{"formula": "amorphous oxide with a metal composition of In:Ga:Zn = 1:4:1", "case": "O atom (neighbours Ga at 1.82 Å (which has 4 O), Ga at 1.98 Å (5 O), In at 2.22 Å (5 O)), non-defective cell, melt-quench realization 7, spectrum broadened by 1 eV, photon energies calibrated using the experimental ZnO peak", "xc": "r2SCAN with a full core hole", "remark": "such values missed their lab check; a learned potential made the glass", "O K-edge absorption onset at a cross section of 0.25 Mb [eV]": 532.01, "center of gravity of the O K-edge absorption from 528 to 548 eV [eV]": 538.67, "photon energy of the 1st of 3 absorption maxima at the oxygen K edge [eV]": 533.6, "position of the 2nd of 3 oxygen K-edge absorption peaks [eV]": 538.5, "O K-edge absorption peak energy (3rd of 3 peaks) [eV]": 545.2}
{"formula": "amorphous oxide with a metal composition of In:Ga:Zn = 10:1:1", "case": "O atom (neighbours In at 2.12 Å (which has 6 O), In at 2.18 Å (6 O), In at 2.20 Å (6 O), In at 2.30 Å (6 O)), non-defective cell, melt-quench realization 7, spectrum broadened by 1 eV, photon energies calibrated using the experimental ZnO peak", "xc": "LAK with a full core hole on r2SCAN geometries", "remark": "such values missed their lab check; a learned potential made the glass", "O K-edge absorption onset at a cross section of 0.25 Mb [eV]": 531.73, "center of gravity of the O K-edge absorption from 528 to 548 eV [eV]": 538.23, "photon energy of the 1st of 3 absorption maxima at the oxygen K edge [eV]": 533.4, "position of the 2nd of 3 oxygen K-edge absorption peaks [eV]": 538.7, "O K-edge absorption peak energy (3rd of 3 peaks) [eV]": 544.5}
{"formula": "amorphous oxide with a metal composition of In:Ga:Zn = 2:1:3", "case": "O atom (neighbours Ga at 1.86 Å (which has 4 O), Zn at 1.99 Å (4 O), Zn at 2.09 Å (4 O), In at 2.18 Å (6 O)), non-defective cell, melt-quench realization 7, spectrum broadened by 1 eV, photon energies calibrated using the experimental ZnO peak", "xc": "r2SCAN with a full core hole", "remark": "such values missed their lab check; a learned potential made the glass", "O K-edge absorption onset at a cross section of 0.25 Mb [eV]": 532.75, "center of gravity of the O K-edge absorption from 528 to 548 eV [eV]": 538.24, "O K-edge absorption peak energy (single peak) [eV]": 535.1}
{"formula": "amorphous oxide with a metal composition of In:Ga:Zn = 1:2:1", "case": "hydroxyl's O at interstitial H (charge +1)", "xc": "LAK with a full core hole on r2SCAN geometries", "remark": "such values missed their lab check; a learned potential made the glass; some sites include a lasting rearrangement of the glass", "mean O K-edge absorption onset over 32 sites (cross-section threshold 0.25 Mb, 1 eV broadening, calibrated to the measured ZnO peak) [eV]": 533.77, "O K-edge XANES onset energy (minimum across 32 sites, 0.25 Mb cross-section criterion, 1 eV broadening, energy scale aligned with the measured ZnO peak) [eV]": 532.90, "photon energy at which the O K-edge absorption cross-section rises to 0.25 Mb (highest of 32 sites, 1 eV broadening, calibrated on the experimental ZnO peak) [eV]": 534.45, "1σ scatter of the O K-edge XAS onset over 32 sites [eV]": 0.39, "⟨E_onset⟩ of the O K edge (mean of 8 sites coordinated to 2 Ga, σ_abs = 0.25 Mb, broadening 1 eV, aligned to exp. ZnO peak) [eV]": 534.05, "⟨E_onset⟩ of O K-edge XAS over the 5 sites bound to 1 Ga and 1 Zn (σ = 0.25 Mb, 1 eV smearing, energy scale set by the measured ZnO peak) [eV]": 533.80}
{"formula": "amorphous In2O3", "case": "O atom (neighbours In at 2.15 Å (which has 5 O), In at 2.22 Å (6 O), In at 2.23 Å (5 O), In at 2.33 Å (6 O)), defect-free, quenched sample 5, 1 eV broadening, energy scale calibrated to ZnO's measured peak", "xc": "LAK with a full core hole on r2SCAN geometries", "remark": "such values missed their lab check; a learned potential made the glass", "O K-edge absorption onset at a cross section of 0.25 Mb [eV]": 531.56, "center of gravity of the O K-edge absorption from 528 to 548 eV [eV]": 537.75, "photon energy of the 1st of 3 absorption maxima at the oxygen K edge [eV]": 533.4, "position of the 2nd of 3 oxygen K-edge absorption peaks [eV]": 537.9, "O K-edge absorption peak energy (3rd of 3 peaks) [eV]": 541.0}
{"formula": "a-Ga-Zn-O (cation ratio Ga:Zn = 2:1)", "case": "O atom (neighbours Ga at 1.90 Å (which has 4 O), Ga at 1.90 Å (4 O), Ga at 1.95 Å (4 O); 2.37 Å from the defect) at an O vacancy (charge +2; the missing O was bonded to 2 Ga and 2 Zn; nearest metals Ga at 2.2 Å, Zn at 2.4 Å, Ga at 2.4 Å, Zn at 2.7 Å and Zn at 2.8 Å), smeared by 1 eV, energy axis anchored to the peak position measured for ZnO", "xc": "LAK with a full core hole on r2SCAN geometries", "remark": "such values missed their lab check; a learned potential made the glass", "O K-edge absorption onset at a cross section of 0.25 Mb [eV]": 532.24, "center of gravity of the O K-edge absorption from 528 to 548 eV [eV]": 538.71, "photon energy of the 1st of 4 absorption maxima at the oxygen K edge [eV]": 533.5, "position of the 2nd of 4 oxygen K-edge absorption peaks [eV]": 536.8, "O K-edge absorption peak energy (3rd of 4 peaks) [eV]": 538.7, "photon energy of the 4th of 4 absorption maxima at the oxygen K edge [eV]": 540.7}
{"formula": "a-In-Zn-O (cation ratio In:Zn = 5:1)", "case": "O atom (neighbours In at 2.11 Å (which has 4 O), In at 2.15 Å (6 O), In at 2.18 Å (5 O), In at 2.38 Å (6 O)), non-defective cell, melt-quench realization 1, spectrum broadened by 1 eV, photon energies calibrated using the experimental ZnO peak", "xc": "r2SCAN with half a core hole", "remark": "such values missed their lab check; a learned potential made the glass", "O K-edge absorption onset at a cross section of 0.25 Mb [eV]": 531.78, "center of gravity of the O K-edge absorption from 528 to 548 eV [eV]": 538.41, "photon energy of the 1st of 3 absorption maxima at the oxygen K edge [eV]": 534.0, "position of the 2nd of 3 oxygen K-edge absorption peaks [eV]": 536.5, "O K-edge absorption peak energy (3rd of 3 peaks) [eV]": 547.3}
{"formula": "amorphous InGaZnO4 quenched at 270 K/ps", "case": "O atom (neighbours Ga at 1.85 Å (which has 4 O), Ga at 1.95 Å (5 O), Zn at 2.10 Å (4 O), In at 2.24 Å (5 O); 2.92 Å from the defect) at an O vacancy (charge +2; the missing O was bonded to 2 In and 1 Ga; nearest metals In at 2.6 Å, In at 2.6 Å, Zn at 2.8 Å, In at 2.9 Å and Ga at 3.1 Å), smeared by 1 eV, energy axis anchored to the peak position measured for ZnO", "xc": "LAK with a full core hole on r2SCAN geometries", "remark": "such values missed their lab check; a learned potential made the glass", "O K-edge absorption onset at a cross section of 0.25 Mb [eV]": 532.57, "center of gravity of the O K-edge absorption from 528 to 548 eV [eV]": 538.71, "photon energy of the 1st of 3 absorption maxima at the oxygen K edge [eV]": 534.7, "position of the 2nd of 3 oxygen K-edge absorption peaks [eV]": 540.3, "O K-edge absorption peak energy (3rd of 3 peaks) [eV]": 542.9}
{"formula": "a-Ga-Zn-O (cation ratio Ga:Zn = 1:5)", "case": "O atom (neighbours Ga at 1.87 Å (which has 4 O), Zn at 2.00 Å (4 O), Zn at 2.06 Å (3 O), Zn at 2.08 Å (4 O)), non-defective cell, melt-quench realization 1, spectrum broadened by 1 eV, photon energies calibrated using the experimental ZnO peak", "xc": "r2SCAN with a full core hole", "remark": "such values missed their lab check; a learned potential made the glass", "O K-edge absorption onset at a cross section of 0.25 Mb [eV]": 532.35, "center of gravity of the O K-edge absorption from 528 to 548 eV [eV]": 538.44, "O K-edge absorption peak energy (single peak) [eV]": 537.3}
{"formula": "a-Ga-Zn-O (cation ratio Ga:Zn = 1:1)", "case": "O atom (neighbours Ga at 1.85 Å (which has 3 O), Ga at 1.88 Å (4 O), Zn at 1.92 Å (3 O); 2.8 Å from the defect) at an O vacancy (charge 0; the missing O was bonded to 2 Ga and 2 Zn; nearest metals Zn at 1.7 Å, Ga at 1.8 Å, Ga at 1.8 Å, Zn at 2.6 Å and Zn at 3.1 Å), smeared by 1 eV, energy axis anchored to the peak position measured for ZnO", "xc": "LAK with a full core hole on r2SCAN geometries", "remark": "such values missed their lab check; a learned potential made the glass", "O K-edge absorption onset at a cross section of 0.25 Mb [eV]": 532.35, "center of gravity of the O K-edge absorption from 528 to 548 eV [eV]": 538.79, "photon energy of the 1st of 3 absorption maxima at the oxygen K edge [eV]": 533.5, "position of the 2nd of 3 oxygen K-edge absorption peaks [eV]": 537.1, "O K-edge absorption peak energy (3rd of 3 peaks) [eV]": 546.3}
{"formula": "amorphous In-Ga-Zn oxide (In:Ga:Zn = 2:3:1)", "case": "O atom (neighbours Zn at 1.92 Å (which has 4 O), Ga at 1.92 Å (4 O), Ga at 1.97 Å (5 O), In at 2.28 Å (6 O)), defect-free, quenched sample 6, 1 eV broadening, energy scale calibrated to ZnO's measured peak", "xc": "LAK with a full core hole on r2SCAN geometries", "remark": "such values missed their lab check; a learned potential made the glass", "O K-edge absorption onset at a cross section of 0.25 Mb [eV]": 532.95, "center of gravity of the O K-edge absorption from 528 to 548 eV [eV]": 538.75, "photon energy of the 1st of 2 absorption maxima at the oxygen K edge [eV]": 534.8, "position of the 2nd of 2 oxygen K-edge absorption peaks [eV]": 539.6}
{"formula": "amorphous oxide with a metal composition of In:Ga:Zn = 1:3:6", "case": "O atom (neighbours Ga at 1.84 Å (which has 4 O), Zn at 1.84 Å (3 O), Ga at 1.87 Å (4 O); 3.2 Å from the defect) at an O vacancy (charge +2; the missing O was bonded to 2 Ga and 1 Zn; nearest metals Ga at 1.8 Å, Zn at 1.9 Å, Ga at 2.7 Å, In at 3.1 Å and Zn at 3.1 Å), smeared by 1 eV, energy axis anchored to the peak position measured for ZnO", "xc": "r2SCAN with a full core hole", "remark": "such values missed their lab check; a learned potential made the glass", "O K-edge absorption onset at a cross section of 0.25 Mb [eV]": 532.66, "center of gravity of the O K-edge absorption from 528 to 548 eV [eV]": 539.08, "photon energy of the 1st of 4 absorption maxima at the oxygen K edge [eV]": 535.2, "position of the 2nd of 4 oxygen K-edge absorption peaks [eV]": 537.6, "O K-edge absorption peak energy (3rd of 4 peaks) [eV]": 540.8, "photon energy of the 4th of 4 absorption maxima at the oxygen K edge [eV]": 545.4}
{"formula": "a-In-Ga-O (cation ratio In:Ga = 1:2)", "case": "O atom (neighbours Ga at 1.83 Å (which has 4 O), Ga at 2.04 Å (5 O), Ga at 2.06 Å (5 O), Ga at 2.10 Å (5 O)), non-defective cell, melt-quench realization 8, spectrum broadened by 1 eV, photon energies calibrated using the experimental ZnO peak", "xc": "r2SCAN with a full core hole", "remark": "such values missed their lab check; a learned potential made the glass", "O K-edge absorption onset at a cross section of 0.25 Mb [eV]": 532.97, "center of gravity of the O K-edge absorption from 528 to 548 eV [eV]": 539.05, "photon energy of the 1st of 2 absorption maxima at the oxygen K edge [eV]": 534.8, "position of the 2nd of 2 oxygen K-edge absorption peaks [eV]": 539.4}
{"formula": "a-Ga-Zn-O (cation ratio Ga:Zn = 1:2)", "case": "O atom (of a hydroxyl; neighbours Ga at 1.88 Å (which has 4 O), Zn at 1.96 Å (4 O); H at 0.993 Å; 0.99 Å from the defect) at interstitial H (charge +1; as a hydroxyl; nearest metals Zn at 2.4 Å, Ga at 2.4 Å, Zn at 2.5 Å, Zn at 2.7 Å and Ga at 2.9 Å), smeared by 1 eV, energy axis anchored to the peak position measured for ZnO", "xc": "r2SCAN with a full core hole", "remark": "such values missed their lab check; a learned potential made the glass", "O K-edge absorption onset at a cross section of 0.25 Mb [eV]": 533.87, "center of gravity of the O K-edge absorption from 528 to 548 eV [eV]": 539.74, "photon energy of the 1st of 2 absorption maxima at the oxygen K edge [eV]": 536.1, "position of the 2nd of 2 oxygen K-edge absorption peaks [eV]": 538.7}
{"formula": "amorphous In-Ga oxide (In:Ga = 1:5)", "case": "O atom (neighbours Ga at 1.98 Å (which has 5 O), Ga at 1.99 Å (5 O), In at 2.08 Å (4 O)), defect-free, quenched sample 7, 1 eV broadening, energy scale calibrated to ZnO's measured peak", "xc": "r2SCAN with half a core hole", "remark": "such values missed their lab check; a learned potential made the glass", "O K-edge absorption onset at a cross section of 0.25 Mb [eV]": 530.89, "center of gravity of the O K-edge absorption from 528 to 548 eV [eV]": 538.98, "photon energy of the 1st of 4 absorption maxima at the oxygen K edge [eV]": 534.5, "position of the 2nd of 4 oxygen K-edge absorption peaks [eV]": 538.4, "O K-edge absorption peak energy (3rd of 4 peaks) [eV]": 541.0, "photon energy of the 4th of 4 absorption maxima at the oxygen K edge [eV]": 545.4}
{"formula": "a-Ga-Zn-O (cation ratio Ga:Zn = 5:1)", "case": "O atom (of a hydroxyl; neighbours Ga at 1.87 Å (which has 4 O), Ga at 1.91 Å (4 O); H at 1.009 Å; 1.01 Å from the defect) at interstitial H (charge +1; as a hydroxyl; nearest metals Ga at 2.4 Å, Ga at 2.5 Å, Ga at 2.5 Å, Zn at 3.0 Å and Ga at 3.1 Å), smeared by 1 eV, energy axis anchored to the peak position measured for ZnO", "xc": "r2SCAN with half a core hole", "remark": "such values missed their lab check; a learned potential made the glass", "O K-edge absorption onset at a cross section of 0.25 Mb [eV]": 534.64, "center of gravity of the O K-edge absorption from 528 to 548 eV [eV]": 540.57, "photon energy of the 1st of 2 absorption maxima at the oxygen K edge [eV]": 538.4, "position of the 2nd of 2 oxygen K-edge absorption peaks [eV]": 541.2}
{"formula": "amorphous In-Ga-Zn oxide (In:Ga:Zn = 5:1:6)", "case": "O atom (neighbours Zn at 1.98 Å (which has 5 O), Zn at 2.03 Å (4 O), In at 2.18 Å (6 O), In at 2.25 Å (6 O)), defect-free, quenched sample 7, 1 eV broadening, energy scale calibrated to ZnO's measured peak", "xc": "r2SCAN with a full core hole", "remark": "such values missed their lab check; a learned potential made the glass", "O K-edge absorption onset at a cross section of 0.25 Mb [eV]": 531.76, "center of gravity of the O K-edge absorption from 528 to 548 eV [eV]": 538.57, "photon energy of the 1st of 3 absorption maxima at the oxygen K edge [eV]": 534.3, "position of the 2nd of 3 oxygen K-edge absorption peaks [eV]": 538.4, "O K-edge absorption peak energy (3rd of 3 peaks) [eV]": 543.7}
{"formula": "amorphous oxide with a metal composition of In:Ga:Zn = 5:1:3", "case": "O atom (neighbours Zn at 1.90 Å (which has 4 O), Zn at 1.94 Å (4 O), Zn at 1.95 Å (4 O), In at 2.64 Å (6 O)), non-defective cell, melt-quench realization 6, spectrum broadened by 1 eV, photon energies calibrated using the experimental ZnO peak", "xc": "r2SCAN with a full core hole", "remark": "such values missed their lab check; a learned potential made the glass", "O K-edge absorption onset at a cross section of 0.25 Mb [eV]": 531.83, "center of gravity of the O K-edge absorption from 528 to 548 eV [eV]": 538.50, "photon energy of the 1st of 3 absorption maxima at the oxygen K edge [eV]": 533.6, "position of the 2nd of 3 oxygen K-edge absorption peaks [eV]": 536.6, "O K-edge absorption peak energy (3rd of 3 peaks) [eV]": 541.4}
{"formula": "amorphous oxide with a metal composition of In:Ga:Zn = 4:1:1", "case": "O atom (neighbours In at 2.06 Å (which has 5 O), Zn at 2.13 Å (5 O), In at 2.15 Å (6 O), In at 2.29 Å (7 O)), non-defective cell, melt-quench realization 7, spectrum broadened by 1 eV, photon energies calibrated using the experimental ZnO peak", "xc": "LAK with a full core hole on r2SCAN geometries", "remark": "such values missed their lab check; a learned potential made the glass", "O K-edge absorption onset at a cross section of 0.25 Mb [eV]": 531.35, "center of gravity of the O K-edge absorption from 528 to 548 eV [eV]": 538.51, "photon energy of the 1st of 2 absorption maxima at the oxygen K edge [eV]": 533.7, "position of the 2nd of 2 oxygen K-edge absorption peaks [eV]": 538.4}
{"formula": "amorphous oxide with a metal composition of In:Ga:Zn = 2:1:1", "case": "O atom (neighbours Ga at 1.85 Å (which has 3 O), Zn at 1.93 Å (5 O), In at 2.07 Å (5 O); 2.33 Å from the defect) at an O vacancy (charge 0; the missing O was bonded to 1 In and 2 Ga; nearest metals Ga at 1.1 Å, Ga at 1.7 Å, In at 2.6 Å, In at 3.0 Å and Zn at 3.3 Å), smeared by 1 eV, energy axis anchored to the peak position measured for ZnO", "xc": "LAK with a full core hole on r2SCAN geometries", "remark": "such values missed their lab check; a learned potential made the glass", "O K-edge absorption onset at a cross section of 0.25 Mb [eV]": 530.78, "center of gravity of the O K-edge absorption from 528 to 548 eV [eV]": 538.96, "photon energy of the 1st of 5 absorption maxima at the oxygen K edge [eV]": 531.4, "position of the 2nd of 5 oxygen K-edge absorption peaks [eV]": 534.6, "O K-edge absorption peak energy (3rd of 5 peaks) [eV]": 537.1, "photon energy of the 4th of 5 absorption maxima at the oxygen K edge [eV]": 539.3}
{"formula": "a-In-Zn-O (cation ratio In:Zn = 1:5)", "case": "O atom (neighbours Zn at 1.97 Å (which has 4 O), Zn at 2.02 Å (4 O), Zn at 2.02 Å (4 O), In at 2.14 Å (5 O)), non-defective cell, melt-quench realization 4, spectrum broadened by 1 eV, photon energies calibrated using the experimental ZnO peak", "xc": "LAK with a full core hole on r2SCAN geometries", "remark": "such values missed their lab check; a learned potential made the glass", "O K-edge absorption onset at a cross section of 0.25 Mb [eV]": 531.54, "center of gravity of the O K-edge absorption from 528 to 548 eV [eV]": 538.51, "photon energy of the 1st of 3 absorption maxima at the oxygen K edge [eV]": 533.4, "position of the 2nd of 3 oxygen K-edge absorption peaks [eV]": 536.8, "O K-edge absorption peak energy (3rd of 3 peaks) [eV]": 541.1}
{"formula": "amorphous oxide with a metal composition of In:Ga:Zn = 3:1:2", "case": "O atom (neighbours Zn at 1.95 Å (which has 4 O), In at 2.05 Å (5 O), In at 2.06 Å (6 O)), non-defective cell, melt-quench realization 7, spectrum broadened by 1 eV, photon energies calibrated using the experimental ZnO peak", "xc": "LAK with a full core hole on r2SCAN geometries", "remark": "such values missed their lab check; a learned potential made the glass", "O K-edge absorption onset at a cross section of 0.25 Mb [eV]": 531.52, "center of gravity of the O K-edge absorption from 528 to 548 eV [eV]": 538.32, "photon energy of the 1st of 2 absorption maxima at the oxygen K edge [eV]": 533.8, "position of the 2nd of 2 oxygen K-edge absorption peaks [eV]": 536.4}
{"formula": "a-In-Zn-O (cation ratio In:Zn = 1:1)", "case": "O atom (neighbours In at 2.05 Å (which has 5 O), Zn at 2.16 Å (5 O), In at 2.18 Å (6 O), In at 2.22 Å (6 O)), non-defective cell, melt-quench realization 6, spectrum broadened by 1 eV, photon energies calibrated using the experimental ZnO peak", "xc": "LAK with a full core hole on r2SCAN geometries", "remark": "such values missed their lab check; a learned potential made the glass", "O K-edge absorption onset at a cross section of 0.25 Mb [eV]": 531.47, "center of gravity of the O K-edge absorption from 528 to 548 eV [eV]": 538.33, "photon energy of the 1st of 4 absorption maxima at the oxygen K edge [eV]": 533.4, "position of the 2nd of 4 oxygen K-edge absorption peaks [eV]": 537.9, "O K-edge absorption peak energy (3rd of 4 peaks) [eV]": 541.0, "photon energy of the 4th of 4 absorption maxima at the oxygen K edge [eV]": 546.3}
{"formula": "amorphous oxide with a metal composition of In:Ga:Zn = 3:1:1", "case": "O atom (neighbours Zn at 2.10 Å (which has 4 O), In at 2.10 Å (5 O), In at 2.18 Å (5 O), In at 2.24 Å (6 O)), non-defective cell, melt-quench realization 5, spectrum broadened by 1 eV, photon energies calibrated using the experimental ZnO peak", "xc": "LAK with a full core hole on r2SCAN geometries", "remark": "such values missed their lab check; a learned potential made the glass", "O K-edge absorption onset at a cross section of 0.25 Mb [eV]": 531.14, "center of gravity of the O K-edge absorption from 528 to 548 eV [eV]": 538.62, "photon energy of the 1st of 4 absorption maxima at the oxygen K edge [eV]": 533.5, "position of the 2nd of 4 oxygen K-edge absorption peaks [eV]": 537.8, "O K-edge absorption peak energy (3rd of 4 peaks) [eV]": 539.8, "photon energy of the 4th of 4 absorption maxima at the oxygen K edge [eV]": 545.4}
{"formula": "a-In-Ga-O (cation ratio In:Ga = 3:1)", "case": "O atom (neighbours In at 2.04 Å (which has 5 O), In at 2.12 Å (6 O), In at 2.21 Å (6 O)), non-defective cell, melt-quench realization 8, spectrum broadened by 1 eV, photon energies calibrated using the experimental ZnO peak", "xc": "LAK with a full core hole on r2SCAN geometries", "remark": "such values missed their lab check; a learned potential made the glass", "O K-edge absorption onset at a cross section of 0.25 Mb [eV]": 530.98, "center of gravity of the O K-edge absorption from 528 to 548 eV [eV]": 538.30, "photon energy of the 1st of 3 absorption maxima at the oxygen K edge [eV]": 532.9, "position of the 2nd of 3 oxygen K-edge absorption peaks [eV]": 537.5, "O K-edge absorption peak energy (3rd of 3 peaks) [eV]": 545.4}
{"formula": "amorphous oxide with a metal composition of In:Ga:Zn = 1:1:4", "case": "O atom (neighbours Ga at 1.82 Å (which has 4 O), Zn at 1.88 Å (4 O), Zn at 1.96 Å (4 O)), non-defective cell, melt-quench realization 6, spectrum broadened by 1 eV, photon energies calibrated using the experimental ZnO peak", "xc": "r2SCAN with half a core hole", "remark": "such values missed their lab check; a learned potential made the glass", "O K-edge absorption onset at a cross section of 0.25 Mb [eV]": 532.01, "center of gravity of the O K-edge absorption from 528 to 548 eV [eV]": 539.13, "photon energy of the 1st of 2 absorption maxima at the oxygen K edge [eV]": 534.3, "position of the 2nd of 2 oxygen K-edge absorption peaks [eV]": 537.4}
{"formula": "amorphous oxide with a metal composition of In:Ga:Zn = 4:2:3", "case": "O atom (of a hydroxyl; neighbours Zn at 2.10 Å (which has 4 O), In at 2.16 Å (6 O), In at 2.25 Å (6 O); H at 0.989 Å; 0.99 Å from the defect) at interstitial H (charge +1; as a hydroxyl; nearest metals Zn at 2.4 Å, Zn at 2.5 Å, Ga at 2.6 Å, In at 2.7 Å and In at 2.8 Å), smeared by 1 eV, energy axis anchored to the peak position measured for ZnO", "xc": "r2SCAN with a full core hole", "remark": "such values missed their lab check; a learned potential made the glass", "O K-edge absorption onset at a cross section of 0.25 Mb [eV]": 533.47, "center of gravity of the O K-edge absorption from 528 to 548 eV [eV]": 539.43, "O K-edge absorption peak energy (single peak) [eV]": 538.5}
{"formula": "Ga2O3 in the amorphous phase", "case": "O atom (neighbours Ga at 1.84 Å (which has 4 O), Ga at 1.88 Å (5 O), Ga at 1.89 Å (4 O)), non-defective cell, melt-quench realization 5, spectrum broadened by 1 eV, photon energies calibrated using the experimental ZnO peak", "xc": "r2SCAN with a full core hole", "remark": "such values missed their lab check; a learned potential made the glass", "O K-edge absorption onset at a cross section of 0.25 Mb [eV]": 533.41, "center of gravity of the O K-edge absorption from 528 to 548 eV [eV]": 538.68, "photon energy of the 1st of 3 absorption maxima at the oxygen K edge [eV]": 535.2, "position of the 2nd of 3 oxygen K-edge absorption peaks [eV]": 538.1, "O K-edge absorption peak energy (3rd of 3 peaks) [eV]": 544.8}
{"formula": "a-In-Zn-O (cation ratio In:Zn = 2:1)", "case": "O atom (neighbours Zn at 2.03 Å (which has 4 O), Zn at 2.08 Å (4 O), In at 2.09 Å (5 O), In at 2.17 Å (5 O); 3.36 Å from the defect) at an O vacancy (charge +2; the missing O was bonded to 3 In; nearest metals In at 2.0 Å, In at 2.3 Å, Zn at 3.3 Å, In at 3.3 Å and In at 3.6 Å), smeared by 1 eV, energy axis anchored to the peak position measured for ZnO", "xc": "r2SCAN with half a core hole", "remark": "such values missed their lab check; a learned potential made the glass; the structure isn't a minimum in HSE06; includes a lasting rearrangement of the glass", "O K-edge absorption onset at a cross section of 0.25 Mb [eV]": 531.11, "center of gravity of the O K-edge absorption from 528 to 548 eV [eV]": 538.58, "photon energy of the 1st of 4 absorption maxima at the oxygen K edge [eV]": 533.7, "position of the 2nd of 4 oxygen K-edge absorption peaks [eV]": 536.2, "O K-edge absorption peak energy (3rd of 4 peaks) [eV]": 539.4, "photon energy of the 4th of 4 absorption maxima at the oxygen K edge [eV]": 545.9}
{"formula": "amorphous In-Ga oxide (In:Ga = 2:1)", "case": "mean spectrum of 64 random O atoms, defect-free, 1 eV broadening, energy scale calibrated to ZnO's measured peak", "xc": "r2SCAN with a full core hole", "remark": "such values missed their lab check; a learned potential made the glass", "O K-edge absorption onset at a cross section of 0.25 Mb [eV]": 531.83, "center of gravity of the O K-edge absorption from 528 to 548 eV [eV]": 538.42, "photon energy of the 1st of 2 absorption maxima at the oxygen K edge [eV]": 533.8, "position of the 2nd of 2 oxygen K-edge absorption peaks [eV]": 538.4}
{"formula": "a-In-Zn-O (cation ratio In:Zn = 1:2)", "case": "O atom (neighbours Zn at 2.03 Å (which has 4 O), Zn at 2.06 Å (4 O), Zn at 2.11 Å (5 O), In at 2.38 Å (6 O)), non-defective cell, melt-quench realization 1, spectrum broadened by 1 eV, photon energies calibrated using the experimental ZnO peak", "xc": "r2SCAN with half a core hole", "remark": "such values missed their lab check; a learned potential made the glass", "O K-edge absorption onset at a cross section of 0.25 Mb [eV]": 531.16, "center of gravity of the O K-edge absorption from 528 to 548 eV [eV]": 537.90, "photon energy of the 1st of 3 absorption maxima at the oxygen K edge [eV]": 534.3, "position of the 2nd of 3 oxygen K-edge absorption peaks [eV]": 536.8, "O K-edge absorption peak energy (3rd of 3 peaks) [eV]": 544.4}
{"formula": "a-In-Zn-O (cation ratio In:Zn = 1:3)", "case": "O atom (neighbours Zn at 1.95 Å (which has 4 O), Zn at 1.96 Å (4 O), In at 2.10 Å (5 O), Zn at 2.14 Å (4 O)), non-defective cell, melt-quench realization 6, spectrum broadened by 1 eV, photon energies calibrated using the experimental ZnO peak", "xc": "r2SCAN with a full core hole", "remark": "such values missed their lab check; a learned potential made the glass", "O K-edge absorption onset at a cross section of 0.25 Mb [eV]": 531.72, "center of gravity of the O K-edge absorption from 528 to 548 eV [eV]": 538.47, "photon energy of the 1st of 3 absorption maxima at the oxygen K edge [eV]": 535.1, "position of the 2nd of 3 oxygen K-edge absorption peaks [eV]": 536.7, "O K-edge absorption peak energy (3rd of 3 peaks) [eV]": 539.6}